First-principles data

Ti<sub>6</sub>Pt<sub>7</sub>Al<sub>16</sub> [Fm-3m, cubic], titanium-site niobium, 1 in 6
functional: HSE06
DOS within ~0.4 eV of E<sub>F</sub>: 0.229 states/eV per atom